First-principles data

C20Sb3O2F5 (space group P1); r2SCAN+rVV10; K_0: 75 GPa